r2SCAN+U gives a disordered solid solution of VxSn1−xO2 (x = 0.625) (Cmmm) (remark: The cell didn't keep the structure that is given, since the atoms of one kind of site moved 0.21 Å together, so its values are those of a distorted form) a ⟨V–O⟩ bond length of 1.95 angstrom and a ⟨Sn–O⟩ bond length of 2.04 angstrom. r²SCAN gives a random alloy of Mg0.754Sn0.246O (Fm-3m) (remark: The cell didn't keep the structure that is given, since its atoms moved up to 1.7 Å from their sites and it was strained by 6%, so its values are those of a distorted form) a ⟨Mg–O⟩ bond length of 2.29 angstrom and a ⟨Sn–O⟩ bond length of 2.69 angstrom. r²SCAN gives a random alloy of Al0.5Tb0.5B2 (P6/mmm) (remark: The cell didn't keep the structure that is given, since its atoms moved up to 1.0 Å from their sites, so its values are those of a distorted form) a ⟨Al–B⟩ bond length of 2.70 angstrom and a ⟨Tb–B⟩ bond length of 2.67 angstrom. r²SCAN predicts that a disordered solid solution of Gd3Nb0.7Sb0.3O7 (Cmcm) (remark: The cell didn't keep the structure that is given, since the atoms of one kind of site moved 0.22 Å together, so its values are those of a distorted form) has a ⟨Nb–O⟩ bond length of 1.99 angstrom and a ⟨Sb–O⟩ bond length of 1.98 angstrom. r²SCAN gives a random alloy of Al2.533Sb1.467C3 (R-3m) (remark: The cell didn't keep the structure that is given, since its atoms moved up to 1.2 Å from their sites, so its values are those of a distorted form) a ⟨Al–C⟩ bond length of 2.14 angstrom and a ⟨Sb–C⟩ bond length of 2.49 angstrom. r2SCAN+rVV10 gives a disordered solid solution of MoxPt1−xS2 (x = 0.75) (R3m) (remark: The cell didn't keep the structure that is given, since its atoms lie 0.32 Å (rms) from their sites, so its values are those of a distorted form) a ⟨Mo–S⟩ bond length of 2.42 angstrom and a ⟨Pt–S⟩ bond length of 2.57 angstrom. r2SCAN+rVV10 gives a random alloy of Hg0.636Pb0.364Te (Cm) (remark: The cell didn't keep the structure that is given, since its atoms moved up to 2.8 Å from their sites and it was strained by 33%, so its values are those of a distorted form; The semilocal gap was 0.11 eV narrower at other k-points than at the end members' valleys, so the gap is too wide by about that) a ⟨Hg–Te⟩ bond length of 3.10 angstrom and a ⟨Pb–Te⟩ bond length of 3.32 angstrom. r²SCAN gives a disordered solid solution of MgxCu1−xO (x = 0.625) (Fm-3m) (remark: The cell didn't keep the structure that is given, since it was strained by 5%, so its values are those of a distorted form) a ⟨Mg–O⟩ bond length of 2.11 angstrom and a ⟨Cu–O⟩ bond length of 2.14 angstrom. r²SCAN predicts that a random alloy of Mn0.733Ga0.267Ni (Pm-3m) (remark: The cell didn't keep the structure that is given, since it was strained by 5%, so its values are those of a distorted form) has a ⟨Mn–Ni⟩ bond length of 2.52 angstrom and a ⟨Ga–Ni⟩ bond length of 2.51 angstrom. r²SCAN gives a disordered solid solution of SrPtCuSb2 (P4/nmm) (remark: The cell didn't keep the structure that is given, since the atoms of one kind of site moved 0.24 Å together, so its values are those of a distorted form) a ⟨Pt–Sb⟩ bond length of 2.70 angstrom and a ⟨Cu–Sb⟩ bond length of 2.67 angstrom. r²SCAN gives a random alloy of SrZr0.625Sn0.375O3 (I4/mcm) (remark: The cell didn't keep the structure that is given, since the atoms of one kind of site moved 0.33 Å together, so its values are those of a distorted form) a ⟨Zr–O⟩ bond length of 2.09 angstrom and a ⟨Sn–O⟩ bond length of 2.07 angstrom. r²SCAN predicts that a random alloy of Sr2.2Ba0.8V2O8 (R-3m) (remark: The cell didn't keep the structure that is given, since the atoms of one kind of site moved 0.18 Å together, so its values are those of a distorted form) has a ⟨Sr–O⟩ bond length of 2.74 angstrom and a ⟨Ba–O⟩ bond length of 2.82 angstrom. r2SCAN+rVV10 predicts that a disordered solid solution of GexMg1−xSe (x = 0.75) (Immm) (remark: The cell didn't keep the structure that is given, since the atoms of one kind of site moved 0.13 Å together, so its values are those of a distorted form; The semilocal gap was 0.16 eV narrower at other k-points than at the end members' valleys, so the gap is too wide by about that) has a ⟨Ge–Se⟩ bond length of 2.83 angstrom and a ⟨Mg–Se⟩ bond length of 2.77 angstrom. r²SCAN gives a disordered solid solution of La3Nb0.7Sb0.3O7 (Cmcm) (remark: The cell didn't keep the structure that is given, since the atoms of one kind of site moved 0.17 Å together, so its values are those of a distorted form) a ⟨Nb–O⟩ bond length of 2.00 angstrom and a ⟨Sb–O⟩ bond length of 2.00 angstrom. r2SCAN+rVV10 predicts that a disordered solid solution of GexSn1−xTe (x = 0.489) (Fm-3m) (remark: The cell didn't keep the structure that is given, since the atoms of one kind of site moved 0.14 Å together, so its values are those of a distorted form) has a ⟨Ge–Te⟩ bond length of 3.07 angstrom and a ⟨Sn–Te⟩ bond length of 3.15 angstrom. r2SCAN+rVV10 gives a disordered solid solution of BxGa1−xN (x = 0.875) (P63/mmc) (remark: The cell didn't keep the structure that is given, since its atoms moved up to 1.2 Å from their sites, so its values are those of a distorted form) a ⟨B–N⟩ bond length of 1.46 angstrom and a ⟨Ga–N⟩ bond length of 1.82 angstrom. r2SCAN+rVV10 gives a disordered solid solution of PbxRu1−xTe (x = 0.633) (Fm-3m) (remark: The cell didn't keep the structure that is given, since its atoms moved up to 1.8 Å from their sites, so its values are those of a distorted form) a ⟨Pb–Te⟩ bond length of 3.35 angstrom and a ⟨Ru–Te⟩ bond length of 2.84 angstrom. r²SCAN gives a disordered solid solution of (GaxSb1−x)2O3 (x = 0.75) (C2/m) (remark: The cell didn't keep the structure that is given, since its atoms moved up to 1.4 Å from their sites, so its values are those of a distorted form) a ⟨Ga–O⟩ bond length of 1.98 angstrom and a ⟨Sb–O⟩ bond length of 2.26 angstrom. r2SCAN+rVV10 predicts that a random alloy of B0.75Ga0.25N (P63/mmc) (remark: The cell didn't keep the structure that is given, since its atoms moved up to 1.3 Å from their sites, so its values are those of a distorted form) has a ⟨B–N⟩ bond length of 1.47 angstrom and a ⟨Ga–N⟩ bond length of 1.83 angstrom. r²SCAN gives a random alloy of Al3BC3 (R-3m) (remark: The cell didn't keep the structure that is given, since its atoms lie 0.30 Å (rms) from their sites, so its values are those of a distorted form) a ⟨Al–C⟩ bond length of 1.96 angstrom and a ⟨B–C⟩ bond length of 1.65 angstrom. r2SCAN+rVV10 predicts that a disordered solid solution of SnxLa1−xTe (x = 0.233) (Fm-3m) (remark: The cell didn't keep the structure that is given, since its atoms moved up to 1.5 Å from their sites, so its values are those of a distorted form) has a ⟨Sn–Te⟩ bond length of 3.42 angstrom and a ⟨La–Te⟩ bond length of 3.27 angstrom. r²SCAN predicts that a disordered solid solution of InxV1−xN (x = 0.625) (P63mc) (remark: The cell didn't keep the structure that is given, since its atoms moved up to 0.9 Å from their sites, so its values are those of a distorted form) has a ⟨In–N⟩ bond length of 2.21 angstrom and a ⟨V–N⟩ bond length of 1.95 angstrom. r²SCAN gives a disordered solid solution of (CuxIn1−x)2O (x = 0.95) (Pn-3m) (remark: The cell didn't keep the structure that is given, since its atoms moved up to 1.3 Å from their sites, so its values are those of a distorted form) a ⟨Cu–O⟩ bond length of 1.85 angstrom and a ⟨In–O⟩ bond length of 2.45 angstrom. r²SCAN predicts that a disordered solid solution of LaCuxGa1−xO3 (x = 0.5) (R-3c) (remark: The cell didn't keep the structure that is given, since the atoms of one kind of site moved 0.19 Å together, so its values are those of a distorted form) has a ⟨Cu–O⟩ bond length of 1.97 angstrom and a ⟨Ga–O⟩ bond length of 1.97 angstrom. r²SCAN predicts that a random alloy of Sc1.875Al0.125O3 (Ia-3) (remark: The cell didn't keep the structure that is given, since the atoms of one kind of site moved 0.12 Å together, so its values are those of a distorted form) has a ⟨Sc–O⟩ bond length of 2.12 angstrom and a ⟨Al–O⟩ bond length of 1.98 angstrom. r2SCAN+U gives a disordered solid solution of Sr2Cr0.75Al0.25TaO6 (Fm-3m) (remark: The cell didn't keep the structure that is given, since the atoms of one kind of site moved 0.18 Å together, so its values are those of a distorted form) a ⟨Cr–O⟩ bond length of 1.98 angstrom and a ⟨Al–O⟩ bond length of 1.93 angstrom. r2SCAN+U gives a random alloy of LaTi0.75Pd0.25O3 (Pnma) (remark: The cell didn't keep the structure that is given, since its atoms moved up to 1.2 Å from their sites, so its values are those of a distorted form) a ⟨Ti–O⟩ bond length of 2.02 angstrom and a ⟨Pd–O⟩ bond length of 2.48 angstrom. r2SCAN+rVV10 predicts that a disordered solid solution of CdxPb1−xS (x = 0.75) (P63mc) (remark: The cell didn't keep the structure that is given, since its atoms moved up to 1.5 Å from their sites, so its values are those of a distorted form) has a ⟨Cd–S⟩ bond length of 2.54 angstrom and a ⟨Pb–S⟩ bond length of 2.85 angstrom. r2SCAN+rVV10 gives a random alloy of Bi1.933B0.067Te3 (R-3m) (remark: The cell didn't keep the structure that is given, since its atoms moved up to 1.2 Å from their sites, so its values are those of a distorted form) a ⟨Bi–Te⟩ bond length of 3.16 angstrom and a ⟨B–Te⟩ bond length of 3.18 angstrom. r²SCAN gives a random alloy of Al3.467Sb0.533C3 (R-3m) (remark: The cell didn't keep the structure that is given, since its atoms moved up to 1.2 Å from their sites, so its values are those of a distorted form) a ⟨Al–C⟩ bond length of 2.09 angstrom and a ⟨Sb–C⟩ bond length of 2.43 angstrom. r²SCAN predicts that a disordered solid solution of ZnxSn1−xS (x = 0.756) (F-43m) (remark: The cell didn't keep the structure that is given, since its atoms moved up to 1.7 Å from their sites, so its values are those of a distorted form) has a ⟨Zn–S⟩ bond length of 2.36 angstrom and a ⟨Sn–S⟩ bond length of 2.77 angstrom. r²SCAN gives a disordered solid solution of MgxSn1−xO (x = 0.631) (Fm-3m) (remark: The cell didn't keep the structure that is given, since its atoms moved up to 1.9 Å from their sites and it was strained by 4%, so its values are those of a distorted form; The semilocal gap was 0.11 eV narrower at other k-points than at the end members' valleys, so the gap is too wide by about that) a ⟨Mg–O⟩ bond length of 2.33 angstrom and a ⟨Sn–O⟩ bond length of 2.76 angstrom.